Computed values

Q: What does r2SCAN+rVV10 give for an As_Te center in ordered Mg0.75Cd0.25Te (P-43m, #215) (ordered alloy)?
A: The distance from the As atom to its nearest neighbour, Mg (charge +1) is 2.56 Å, the displacement of the As atom from the lattice site (charge +1) is 0.87 Å, the distance from the As atom to its nearest neighbour, Mg (charge 0) is 2.61 Å and the displacement of the As atom from the lattice site (charge 0) is 0.15 Å.